DFT results

Y2RePt3Si4 (space group P-4m2) (+4.5% biaxial strain in the (001) plane, other dimensions held) was studied in GGA-PBEsol, where its N(E) within ~0.2 eV of EF equals 0.393 states/eV per atom, its strain energy Es equals 74.95 meV atom⁻¹ and its mean in-plane stress (negative in compression) equals 14.29 GPa. Within vdW-DF-C09, Na2Hg2CaBi2 (space group R-3m, rhombohedral) is found to have an E_form of -0.40 eV per atom. Within optB88-vdW, IrAlO4 (space group I41md, tetragonal) (uniaxial strain ∥ [110]: -1%) is found to have a N(E) within ~0.4 eV of EF of 0.321 states/eV per atom. Pb2HgZnSe4 (space group Pm, monoclinic) was studied in HSE, where its theoretical minimum vertical band gap equals 1.990 eV and its reciprocal of the direction-averaged inverse hole effective mass equals 0.565 m0. TaWSSe3 (space group P-3m1) was studied in MN12-SX, where its theoretical electronic band gap equals 0.00 eV. Within r²SCAN, Ba4SSe3 (space group Cmmm) is found to have a V/N of 35.8 A^3/atom. Within GGA-PBEsol, PbLiSeF (space group P4/nmm, tetragonal) is found to have a minimum optical phonon frequency ω_min at the Γ point (imaginary modes negative) of 41.99 cm-1, a ⟨ε∞⟩ of 6.976 and a zero-frequency electronic refractive index (directional average) of 2.641. Hf3B4 (space group Immm, orthorhombic) was studied in r²SCAN, where its longest Hf bond length in the first coordination shell equals 2.759 angstrom. C4H12Br2CuN20 (space group P4nc, tetragonal) was studied in r2SCAN+D3(BJ) (remark: doubtful: two programs disagree under rVV10), where its largest local spin magnetic moment μ_spin equals 0.687 μ_B. Within PET-OMat-S (machine-learned potential), Ag6SeO6 (space group R-3, rhombohedral) ((11-20) in-plane biaxial strain of +1%) is found to have a V/N of 14.6 A^3/atom. CaCePd2As2 (space group Pmma, orthorhombic) (uniaxial strain ∥ [001]: -2.4%) was studied in PET-OMat-S (machine-learned potential), where its strain energy Es equals 3.937 meV atom⁻¹ and its axial stress under uniaxial loading (tensile positive) equals -2.507 GPa. AlB2-type tantalum diboride was studied in optB88-vdW (remark: without LO-TO splitting), where its top zone-centre optical mode equals 796 cm-1. MgBeZn2S4 (space group I-42m) was studied in HLE16, where its absorption edge at α = 10 μm⁻¹ equals 5.193 eV, its reflectance at 589 nm equals 12.98 %, its n(589 nm) equals 2.127, its imaginary part of the refractive index at 589 nm equals 0.000, its n(193 nm) equals 2.824 and its imaginary part of the refractive index at 193 nm equals 0.938. NbN (niobium(III) nitride) (space group Cmcm, orthorhombic) was studied in r²SCAN, where its theoretical electronic band gap equals 0.00 eV. When NbN (δ, cubic, Fm-3m) is measured, the band gap is 0 eV (a metal, no gap). Y4PbPTe2 (space group Imma, orthorhombic) was studied in GGA-PBEsol, where its E_form equals -1.22 eV per atom. Within PBEsol+SOC, Cs2VBr4I2 (space group I4/mmm, tetragonal) (remark: doubtful: the cells may be in different spin or electronic states, so their differences needn't come from the stated change) is found to have a net magnetic moment μ of 0.11 μB per atom. MgLa3N (space group Pmmm, orthorhombic) was studied in HSE, where its theoretical electronic band gap equals 0.00 eV. Mn2IrCo2PdAl2 (space group Pmmm, orthorhombic) was studied in GGA-PBEsol, where its N(E) within ~0.4 eV of EF equals 0.429 states/eV per atom, its spin polarisation in the vicinity of the Fermi level equals 38.92 %, its largest local spin magnetic moment μ_spin equals 3.242 μ_B and its ΔE vs. P-4m2 order equals 25.44 meV atom⁻¹. VSi2C3 (space group Cmc21, orthorhombic) was studied in PET-OMat-S (machine-learned potential), where its E_form equals 0.00 eV per atom. VNbO4 (space group Cmmm, orthorhombic) was studied in r²SCAN, where its N(E) within ~0.2 eV of EF equals 0.361 states/eV per atom, its spin polarisation in the vicinity of the Fermi level equals 96.12 %, its largest local spin magnetic moment μ_spin equals 1.775 μ_B and its total-energy difference E − E_P-421m equals 47.34 meV atom⁻¹. MnPtCoSn (space group F-43m, cubic) was studied in GGA-PBEsol (remark: doubtful: the cell is unstable against strain in DFT), where its second-order elastic constant C11 equals 123.0 GPa, its second-order elastic constant C12 equals 197.9 GPa and its second-order elastic constant C44 equals 81.18 GPa. Ba2InGaO5 (space group Cm, monoclinic) ((001) in-plane biaxial strain of +1%) was studied in SG4, where its V/N equals 16.0 A^3/atom. Within GGA-PBEsol, Mn3Co4 (space group I4mm, tetragonal) (remark: doubtful: two programs disagree under PBEsol) is found to have a N(E) within ~0.2 eV of EF of 1.355 states/eV per atom and a total-energy difference E − E_I4/mmm of 42.89 meV atom⁻¹. Within GGA-PBEsol, Cr3Ga2 (space group P4/mbm, tetragonal) (remark: not the ground state) is found to have a net magnetic moment μ of 0.40 μB per atom.